Calculated properties

a (111) superlattice of perovskite SrTiO3 and BaTiO3 (3 and 1 cation planes in turn, stress-free, space group Cm, pseudocubic axes a ≤ b ≤ c) was studied in r²SCAN+rVV10 (remark: not checked against measurements; omits the quantum motion that keeps real SrTiO3 non-polar), where its average Ti polar off-centering along a equals 0.052 Å, its average b-axis polar displacement of titanium atoms equals 0.058 Å and its avg. Ti polar shift ∥ c equals 0.062 Å.
Within DFT-PBEsol, perovskite SrTiO3 ((110) film at +1% biaxial strain, space group Cc, pseudocubic axes a ≤ b) (remark: not checked against measurements; omits the quantum motion that keeps real SrTiO3 non-polar) is found to have an average Ti polar off-centering along a of 0.044 Å, an average b-axis polar displacement of titanium atoms of 0.044 Å and an avg. Ti polar shift ∥ c of 0.098 Å.